{"formula": "TlAlO2", "sg": "Fd-3m", "xc": "HSE06@PBE", "calculated bandgap energy [eV]": 3.56}
{"formula": "Ba2BiPbS6", "sg": "C2/m", "xc": "DFT (PBE)", "ρ [g/cm^3]": 5.121, "average nearest-neighbor distance ⟨d_NN⟩ [Å]": 2.786, "a-axis length [Å]": 12.82, "lattice constant b [Å]": 7.282, "c-axis lattice parameter [Å]": 7.488, "conventional unit-cell parameter β [deg]": 125.0}